Calculated properties

Calculations on OOH adsorbed on Ru(0001) precovered with 3.1 Me-amd per nm² (1.59 nm² cell, Me-amd: N,N'-dimethylacetamidinate) with r2SCAN+rVV10//rev-vdW-DF2 (remark: the same calculation in rev-vdW-DF2 missed its lab check on clean surfaces; an adsorbed state may be short-lived; a bond is so stretched that an adsorbate may be little more than its pieces; includes a transfer of charge that depends on the cell, and is probably overstated; the clean surface was searched harder than the layer; the clean surface's cell may differ in width) yield a change in adsorption energy relative to the clean surface (positive = weaker binding) of 0.19 eV. Calculations on CH3OH adsorbed on Rh(211) precovered with 1.7 (MeCp) per nm² (1.78 nm² cell) with rev-vdW-DF2 (remark: this method missed its lab check on clean surfaces; the layer has a lower arrangement that the search missed; the clean surface's cell may differ in width) yield a change in adsorption energy relative to the clean surface (positive = weaker binding) of 0.02 eV.